- NH3 adsorbed on Rh(111) precovered with 1.9 (EtCp) per nm², 1.57 nm² cell: rev-vdW-DF2 d$_{min}$(N–Rh), adsorbate N to surface Rh 2.16 Å, length of the N–H bond in the adsorbed state 1.02 Å